Calculated properties

* TaFe$_2$Pt$_9$ (space group P4/mmm, no. 123): DFT-r2SCAN largest spin magnetic moment in an atom-centered sphere 3.61 μ_B